Crystal; System; Theory; Remark; Lowest segregation energy, referenced to a substitutional site in bulk Mo (negative values favour segregation) [eV]
Ta in bcc Mo at the Σ = 3 symmetric tilt boundary, GB plane (111), rotation axis [1-10]; area per solute atom of 0.69 nm²; DFT-PBEsol; the same calculation in r2SCAN missed its lab check; 0.03